Computed values

Compound & Space group & System & Functional & Result \\
\hline
BaPdTe & P63/mmc & neutral Te vacancy, 24-atom cell & DFT-HSE06 & computed widest gap near the Fermi level 0.272 eV; computed gap between filled and empty levels 0.272 eV \\
Ca3Pt4Si2(010) & C2/m, monoclinic & 8.5 Å film & DFT-r2SCAN & mean distance to the nearest neighbour 2.514 Å; distance between the film's outermost nuclei 6.511 Å; shortest distance between two atoms 2.304 Å \\
Fe3CoP4 & Pm, monoclinic & Mn_Co, 1 in 4 & PET-OMat-S (machine-learned potential) & substitution energy 0.0 eV \\
Pb2Sn4S3Se3(110) & P2/m, monoclinic & 10.8 Å film & r2SCAN+rVV10 & ionization potential 4.7 eV \\